First-principles data

| crystal | space group | case | theory | remark | result |
|---|---|---|---|---|---|
| CdCu2Se4Si | No. 31 | +3% strain along the [010] axis, no transverse cell relaxation | SevenNet-l3i5 (machine-learned potential) | without LO-TO splitting | top zone-centre optical mode 376 cm-1 |
| MoS2Se2V | No. 156 | under 1 GPa | HSE06+D3(BJ) | - | magnetic moment 0.17 Bohr magnetons per atom |
| Hg3ZnSe2Te2 | R3m | - | HSE06 | - | V/N 30.8 Å^3/atom |
| lutetium nickel borocarbide | No. 139 | - | PBEsol | - | V/N 10.3 Å^3/atom |
| stannite Cu2SiTe4Zn | No. 121 | - | LDA | - | lowest optical phonon frequency at Γ (imaginary shown as negative) 49.20 cm-1 |
| BiCa2I | No. 166 | - | PBEsol | - | Debye temperature from elastic constants 173.9 K |
| AgAl4 | No. 166 | - | r²SCAN | without LO-TO splitting | top zone-centre optical mode 342 cm-1 |
| TaW2Mo | Immm | - | TM | - | density of electronic states g(E) within roughly 0.2 eV on either side of the Fermi level 0.386 states/eV per atom; average Fermi velocity 7.622 10⁵ m/s |